Crystal & Symmetry & Case & Functional & Cleavage energy [meV/Å²] & Tensile surface stress averaged over directions [N/m] \\
\hline
vanadium tetrafluoride (VF$_4$) & P2$_1$/c, monoclinic & (1 0 0)-oriented surface, terminated by F over F and V & r²SCAN+U+rVV10 & 17.4 & 0.0 \\